Calculations on one impact of a neutral 25 eV Ar atom on m-HfO2(-111) fluorinated to 18.3 F atoms/nm² (incident along the normal, aimed at a point 0.1 Å from the middle of the widest gap between the top atoms, on a line that passes 1.73 Å from F 1.0 Å above the top and 1.85 Å from F 0.3 Å above the top, slab at 0 K) with r²SCAN (remark: not checked against measurements; one trajectory, not a mean; too near zero to tell its sign) yield a net impact-induced energy change after slab relaxation, counting departed species at rest and taking the unimpacted slab plus free projectile as zero of -0.01 eV.

Calculations on one impact of a neutral 25 eV H atom on pristine Si(100) in the p(2×2) asymmetric-dimer structure (incidence: normal, aim offset: 0.1 Å from the highest Si, impact parameters: 0.10 Å (Si, top) and 1.82 Å (Si, 1.4 Å below top), slab: 0 K) with r2SCAN+rVV10 on r2SCAN geometries (remark: not checked against measurements; the pseudopotentials make the closest collision's repulsion too low; one trajectory, not a mean; too near zero to tell its sign) yield a net impact-induced energy change after slab relaxation, counting departed species at rest and taking the unimpacted slab plus free projectile as zero of -0.01 eV.